DFT results

Formula & Symmetry & Case & Theory & Remark & Integrated spin magnetization in the atom's Voronoi volume [electrons] \\
\hline
diamond cubic Si & Fd-3m & interstitial Ta, charge 0, spin 1/2, about C3v symmetry, nucleus: Si with 4 Si at 2.32 to 2.48 Å and 1 Ta at 2.46 Å, 2.46 Å from the atom with the most spin, mean of 3 alike & DD-PBE0 on HSE06 geometries & sensitive to the k-mesh & 0.025 \\